Calculated properties

compound  symmetry  method  result
Mg₂TiNbN₄  P2/m  r2SCAN  atomic volume 10 Å³ per atom
Y₃BS₆  Cmc2₁  r2SCAN  bulk modulus divided by modulus of rigidity 2.19; longitudinal elastic wave velocity (vl) 5.61 km/s; transverse elastic wave velocity vt 2.99 km/s; average sound velocity 3.34 km/s; characteristic Debye temperature Θ 358 K; theoretical minimum κL 0.83 W m-1 K-1